hexagonal Gd2O3 in P-3m1 (-3% uniaxial strain along [11-20]) was studied in r2SCAN meta-GGA, where its electron effective mass m* equals 2.50 m₀.
strontium barium ruthenium oxide (SrBaRu2O6) in Fm-3m (-4.5% biaxial strain in the (001) plane) was studied in AM05, where its magnetic moment per atom equals 0.00 μ_B/atom.
Within DFT (PBEsol), ordered ZnS0.625Se0.375 in P3m1 (+2% biaxial strain in the (0001) plane, other dimensions held) is found to have a hole effective mass mh* harmonically averaged over directions of 0.388 m₀, an E_strain of 7.756 meV per atom and a mean in-plane stress (negative in compression) of 3.159 GPa.
zirconium nitride (Zr2N) in P4_2/mnm was studied in DFT (PBEsol), where its heat of formation equals -1.41 eV atom⁻¹.
TaNbAsP in P3m1 (+1.2% shear strain between [11-20] and [0001]) was studied in DFT (PBE) (remark: doubtful), where its ⟨vF⟩ equals 2.916 10⁵ m/s.
Within DFT (PBEsol), copper gallium indium oxide (Cu2GaInO4) in P-3m1 is found to have a heat of formation of -1.25 eV atom⁻¹.
Within DFT (PBE), an isolated sheet of HfSnSeS3 (+1.6% uniaxial strain in its plane, at right angles to a shortest lattice vector) is found to have a lattice parameter a of 7.371 angstrom, a unit-cell edge length b of 13.26 angstrom, a mean nearest-neighbour distance of 2.582 angstrom, a separation of the outermost nuclei along the surface normal of 3.249 angstrom, a shortest bond length from Sn to its first coordination sphere of 2.580 angstrom and a longest Sn bond length in the first coordination shell of 2.681 angstrom.
Within DFT (PBEsol), SiSn in Pmma is found to have an atomic volume of 27.1 A^3/atom.